Computed values

the reaction Ti(cyclo[CCHCHCHCHCH])* → Ti* + cyclo[CCHCHCHCHCH]* on Si/Ti-terminated Ti5Si3(0001) by r2SCAN+rVV10//rev-vdW-DF2 (remark: this method puts whole depositions too far uphill; run without spin, with rev-vdW-DF2's change with spin added; the program warned about an electronic state) => reaction energy relative to isolated adsorbed species, without coadsorbate interactions 0.39 eV
decomposition of surface-bound HCOOH to surface-bound CHOH and O on Ru(0001) with 2.9 coadsorbed CH2CHCH2 per nm², cell cross-section 1.02 nm^2 by rev-vdW-DF2 (remark: not checked against measurements; an adsorbed state may be short-lived) => reaction energy relative to isolated adsorbed species, without coadsorbate interactions -0.38 eV
ring-opening of surface-bound cyclo[CCCHCHCH] into CHCHCHCC* on the hafnium/nitrogen-terminated (100) facet of HfN by rev-vdW-DF2 (remark: not checked against measurements) => reaction energy relative to isolated adsorbed species, without coadsorbate interactions 0.53 eV
reaction Al(iPr-amd)(C2H5)2* → Al(C2H5)2* + iPr-amd* on Al-terminated Ni2Al3(10-11), iPr-amd: N,N'-diisopropylacetamidinate by r2SCAN+rVV10//rev-vdW-DF2 (remark: this method puts whole depositions too far uphill) => reaction energy relative to isolated adsorbed species, without coadsorbate interactions -0.49 eV
F-terminated m-HfO2(-111) (18.3 F nm⁻²), ligand transfer F* + AlCl2(CH3) → Cl* + AlFCl(CH3), which hands Cl to a top Hf atom (originally bonded to 5 F and 3 O), 1.31 nm^2 surface supercell by r2SCAN+rVV10 (remark: not checked against measurements; other bonds change too; the starting site has a lower form; the surface is metastable, as it has a lower form) => reaction energy from the strongest-bound state located to the separated products 2.14 eV
reaction Ta((CH3)3CN)(N(CH3)2)N* → Ta((CH3)3CN)N* + N(CH3)2* on N-terminated ε-TaN(10-11) by rev-vdW-DF2 (remark: this method puts whole depositions too far uphill) => reaction energy relative to isolated adsorbed species, without coadsorbate interactions 0.09 eV
reaction Al(N(CH3)2)2(MeCp)* → Al(N(CH3)2)2* + (MeCp)* on Al-terminated D023-ZrAl3(110) by r2SCAN+rVV10//rev-vdW-DF2 (remark: this method puts whole depositions too far uphill) => reaction energy relative to isolated adsorbed species, without coadsorbate interactions -0.23 eV
chlorine-assisted abstraction BH3* + Cl* → BH2* + HCl* on Rh(211) precovered with 5.6 Cl per nm², cell cross-section 1.07 nm^2 by rev-vdW-DF2 (remark: not checked against measurements) => reaction energy relative to isolated adsorbed species, without coadsorbate interactions 0.14 eV
Si3N4 (amorphous, surface NH2: 4.3 nm⁻², surface NH: 4.3 nm⁻²), etch step (*N)SiF3 + HF(g) + H2O(g) → *NH + H2O(g) + SiF4(g) (HF breaking the last Si-N back bond, with H2O as the proton's relay; once the site has reacted with 2 HF), Si site with initial Si-F bond lengths of 1.57, 1.58 and 1.59 Å and Si-N of 1.68 Å, cleavage of the 1.68 Å bond, 1.16 nm² surface cell by HSE06-D3(BJ)//r2SCAN+rVV10 (remark: not checked against measurements; its edge-sharing tetrahedra may be unusually reactive; one patch of a glass that a learned potential made; one site of one small amorphous model; the reference surface relaxed to a lower form; the surface is metastable, as it has a lower form) => energy of reaction for infinitely separated reactants and products -0.66 eV
InGaZnO4 in the amorphous state, reaction Zn-O + HBr → Zn-Br + H-O of one molecule with one Zn-O bond, at one 1.97 Å bond picked for a low product, with the attacked Zn bonded to 4 O, and the leaving O to 2 Zn and 2 In at angles of 84°, 113° and 166° to the bond by rev-vdW-DF2 on r2SCAN+rVV10 geometries (remark: the same calculation in r2SCAN+rVV10 missed its lab check on reaction energies; a learned potential made the glass; other bonds change too; the search is unsure in glasses with a metal; the molecule falls apart with no barrier; the attacked bond doesn't fully break) => E(product) − E(empty glass) − E(free molecule) -0.65 eV
WOF4(a) + Si(CH3)3(a) → WOF3(a) + SiF(CH3)3(a) on a W(110) surface by r2SCAN+rVV10//rev-vdW-DF2 (remark: this method puts whole depositions too far uphill) => reaction energy relative to isolated adsorbed species, without coadsorbate interactions -0.13 eV
Hf2Si2O5N2 in the amorphous state, reaction Si-O + HCl → Si-Cl + H-O of one molecule with one Si-O bond, attack on Si bonded to 3 O and 1 N, cleaving one 1.61 Å bond to O that bridges 2 Si at 176°, site chosen for low TS energy by rev-vdW-DF2 on r2SCAN+rVV10 geometries (remark: the same calculation in r2SCAN+rVV10 missed its lab check on reaction energies; a learned potential made the glass; the search is unsure in glasses with a metal; the attacked bond doesn't fully break) => E(product) − E(empty glass) − E(free molecule) 0.35 eV
TiO2 in the amorphous state, reaction Ti-O + HBr → Ti-Br + H-O of one molecule with one Ti-O bond, lowest value found among bonds of this type by rev-vdW-DF2 on r2SCAN+rVV10 geometries (remark: the same calculation in r2SCAN+rVV10 missed its lab check on reaction energies; a learned potential made the glass; the search is unsure in glasses with a metal; the attacked bond doesn't fully break) => E(product) − E(empty glass) − E(free molecule) -0.30 eV
low-cristobalite SiO2(101) with 4.9 single silanol groups per square nanometre, reaction O-SiH2(NHtBu)* + OH → O-SiH(NHtBu)(OH)* + H (ligand's substitution by a radical; following O-H* + SiH2(NHtBu)2 → O-SiH2(NHtBu)* + tBuNH2; the grafted Si is bonded to one O of the surface), periodic surface cell, 1.63 nm² by RPBE//r2SCAN+rVV10 (remark: not checked against measurements) => overall reaction energy at the best site found, separated reactants to separated products -1.55 eV
reaction CH3NCH2* → CH3N* + CH2* on Al/Cu-terminated θ-CuAl2(101) by RPBE//rev-vdW-DF2 (remark: not checked against measurements) => reaction energy relative to isolated adsorbed species, without coadsorbate interactions -0.28 eV
Si2H6* → SiH3SiH2* + H* on O-precovered, Si-terminated tetragonal MoSi2(112) (7.3 O/nm²), cell cross-section 1.24 nm^2 by RPBE//rev-vdW-DF2 (remark: not checked against measurements; the surface itself rearranges; the layer rearranges into a lower form than its reference; may include a further rebuilding of the surface) => reaction energy relative to isolated adsorbed species, without coadsorbate interactions -0.30 eV
Si0.5Ge0.5(100)-(2×1), with one F on each dimer atom, etch step (*Si)SiF3 + F(g) → *Si• + SiF4(g) (F• breaking the last Si-Si back bond; once the site has reacted with 2 F2), one Si at the site starts with bonds of 1.56, 1.58 and 1.59 Å to F and 2.34 Å to another Si, simulation cell of 1.22 nm² by HSE06-D3(BJ)//r2SCAN+rVV10 (remark: not checked against measurements; its electronic state is in doubt; one random arrangement of the alloy) => energy of the adsorbed product state with respect to the separated reactants -4.57 eV, product desorption energy 0.46 eV
SiH3SiHSiH3* decomposition to SiH3SiH* and SiH3* over the Si-terminated (210) facet of HfSi (lattice parameters ordered b < c < a) by rev-vdW-DF2 (remark: not checked against measurements; an adsorbate has partly split) => reaction energy relative to isolated adsorbed species, without coadsorbate interactions -0.10 eV
HfSiO4 in the amorphous state, reaction Si-O + HBr → Si-Br + H-O of one molecule with one Si-O bond, scission of a representative 1.6 Å bond, with 4 O around the attacked silicon and 2 Si subtending 131° at the leaving oxygen by PBE0-D3(BJ) on r2SCAN+rVV10 geometries (remark: the same calculation in r2SCAN+rVV10 missed its lab check on reaction energies; a learned potential made the glass; the search is unsure in glasses with a metal; the molecule splits at another bond first; the attacked bond doesn't fully break) => E(product) − E(empty glass) − E(free molecule) 1.52 eV
the reaction SiClF3* → SiF3* + Cl* on Si-terminated tetragonal WSi2(112) precovered with 9.6 F per nm², 1.24 nm² cell by rev-vdW-DF2 (remark: not checked against measurements; the surface itself rearranges; the layer rearranges into a higher form than its reference, and a lower one may exist; an adsorbed state may be short-lived; may include a further rebuilding of the surface) => reaction energy relative to isolated adsorbed species, without coadsorbate interactions 0.35 eV
fluorinated α-Al2O3(0001) with 15.3 F/nm², ligand transfer F* + AlCl2(CH3) → Cl* + AlFCl(CH3), which hands Cl to a top Al atom (originally bonded to 3 O and 3 F), 1.37 nm^2 surface supercell by ωB97M-V//r2SCAN+rVV10 (remark: not checked against measurements; a surface atom is also pulled from its site; the product has a lower form) => reaction energy at infinite separation of both reactants and products 2.50 eV, product desorption energy 1.79 eV
amorphous CaMgSi2O6, reaction Si-O + NH3 → Si-NH2 + H-O of one molecule with one Si-O bond, at one 1.6 Å bond picked as typical, with the attacked Si bonded to 4 O, and the leaving O to 1 Si, 1 Mg and 1 Ca at angles of 118° and 144° to the bond by r2SCAN on r2SCAN+rVV10 geometries (remark: the same calculation in r2SCAN+rVV10 missed its lab check on reaction energies; a learned potential made the glass; other bonds change too; the search is unsure in glasses with a metal) => E(product) − E(empty glass) − E(free molecule) 1.21 eV
surface reaction HCN_ads → CH_ads + N_ads on Ir(111) with 3.9 × 10¹⁴ cm⁻² of preadsorbed N, cell cross-section 1.03 nm^2 by rev-vdW-DF2 (remark: not checked against measurements) => reaction energy relative to isolated adsorbed species, without coadsorbate interactions -0.29 eV
fragmentation of surface-bound Ni(CO)4 into Ni(CO)3 and CO adsorbates on Si-terminated NiSi2(111) after preadsorption of 15.6 × 10¹⁴ Ni atoms/cm², cell cross-section 1.15 nm^2 by RPBE//rev-vdW-DF2 (remark: this method puts whole depositions too far uphill; an adsorbed state may be short-lived; it may split as it lands) => reaction energy relative to isolated adsorbed species, without coadsorbate interactions -2.57 eV